DFT results

[HSE06-D3(BJ)//r²SCAN+rVV10] (NH₂ + H)/Si(100)-(2×1) (1 NH₂ and 1 H per dimer, all NH₂ on the same side of the row), reaction Si-H* + RuCp2 → Si-Ru(C5H5)* + CpH (RuCp2 = bis(cyclopentadienyl)ruthenium), lateral cell area: 1.18 nm² (remark: r2SCAN+rVV10 missed its lab check on barriers): activation barrier (from the adsorbed state) = 2.39 eV, transition-state energy (relative to the separated reactants) = 1.67 eV
[optB88-vdW//r²SCAN+rVV10] bare Pt(111), reaction Ru(dmpd)2 → C14H21Ru* + H* (by C-H scission; Ru(dmpd)2 = bis(2,4-dimethylpentadienyl)ruthenium), 1.07 nm² cell (remark: r2SCAN+rVV10 missed its lab check on barriers; a higher saddle may lie on the way; its electronic state is in doubt; the adsorbed molecule has a nearly broken bond): activation barrier (from the adsorbed state) = 1.24 eV
[optB88-vdW//r²SCAN+rVV10] bare TiN(100) slab, reaction [CH3O3S]* + MoO2Cl2 → Cl* + [CH3O3S]MoO2Cl* at a full inhibitor layer of methanesulfonic acid (bound by MeSO3H → CH3SO3* + ½ H2; 5.6 per nm²), lateral cell area: 1.78 nm² (remark: not checked against measurements; from a constrained structure, not a true saddle; its electronic state is in doubt): activation barrier (from the adsorbed state) = 4.62 eV
[HSE06-D3(BJ)//r²SCAN+rVV10] a-SiO₂ with an OH site density of 4.1 sites/nm², reaction O-H* + Mn(iPr-amd)2 → O-Mn(iPr-amd)* + HiPr-amd (Mn(iPr-amd)2 = bis(N,N'-diisopropylacetamidinato)manganese) at a full inhibitor layer of (dimethylamino)trimethylsilane (bound by SiMe3(NMe2) + H* → SiC3H9* + C2H7N; 2.8 per nm²), less one molecule per cell,, lateral cell area: 1.45 nm² (remark: not checked against measurements; crowded by its periodic images; one patch of a glass that a learned potential made; the slab has a lower form): activation barrier (from the adsorbed state) = 0.69 eV